Computed values

compound, symmetry, case, method, remark, CBM effective mass [mₑ]
SrTi3O7, "P21/m, No. 11", -, r²SCAN, -, 1.71
PbReF6, R-3m, -, PBEsol, -, 1.61
Sr3NiO4, "Pm-3m, No. 221", -, PBEsol+U, not the ground state, 0.20
C10H8Br2F2N2Pt, P-1, at 0.5 GPa, r2SCAN+rVV10, -, 1.65
C14H8N2, "P21, No. 4", -, LDA, doubtful: this method may have relaxed the cell to another structure than the given one, 2.28
Ba2PbZr3O9, "C2, No. 5", -, r²SCAN, -, 0.67
Mg3STe2, P3m1, -, PBEsol, -, 0.24
Na2SiMoN4, "I-4, No. 82", under biaxial strain of +4.5% in the (001) plane, PBEsol, -, 1.04
C22H12N2O2S, "P-1, No. 2", at 4 gigapascals, HSE06+D3(BJ), doubtful, 3.33
PbHfN2, "P4/nmm, No. 129", lattice fixed to that of BaHfN2, vdW-DF-cx, -, 0.26
Pb5HgSeTe5, "P3m1, No. 156", -, HSE06, -, 0.17
GeBi2Te4, "R-3m, No. 166", under biaxial strain of +1% in the (10-10) plane, LDA, -, 0.13
KHgNO3Cl2, P63/mmc, -, r²SCAN, -, 1.23
CI3F3Si, "C2/m, No. 12", -, rVV10, -, 1.03
Cu2ZnTiS4, I-4, -, AM05, -, 0.77
TiSiO4, Cmmm, -, r²SCAN, -, 0.92
Mg2Cd2S3Se, Cmm2, -, PBEsol, -, 0.18
C2N2S, "Pbca, No. 61", -, rVV10, -, 1.69
Mg2SnZnO4, P2/m, at 8 GPa, BLYP+D3, doubtful, 0.49
CFN, "Imm2, No. 44", -, r2SCAN+D3(BJ), -, 0.77
Al2GaPAs2, "Imm2, No. 44", [100]–[001] shear strain: +2.25%, PBEsol, doubtful: the differences between the cells may be largely numerical noise or rounding, 0.32
LaClAt2, "R3m, No. 160", -, r2SCAN+D3(BJ), doubtful, 1.16
In2Ga3P4Sb, "Cm, No. 8", uniaxial strain ∥ [010]: -1.2%, r²SCAN, -, 0.09
N, "Immm, No. 71", at 1.5 gigapascals, LAK, -, 1.76
tI16-B2CO, -, -, AM05, -, 0.44
Li5PTe, P4/mmm, on the lattice of Li5PSe, HSE12, -, 0.41
CsLiSe, Cmcm, -, PBEsol, -, 0.32
A-type Y2O3, "P-3m1, No. 164", uniaxial strain ∥ [1-100]: -3.6%, HSE06, -, 0.77
ScGe2SbTe5, "P3m1, No. 156", at 1 gigapascals, LDA, doubtful, 0.82
Be4CdS5, P3m1, -, GLLB-SC, -, 0.98
tetragonal CHN, "I4mm, No. 107", at 2 gigapascals, HSE06+D3, -, 0.89
C8H12O4, "P-1, No. 2", -, vdW-DF-cx, doubtful, 5.71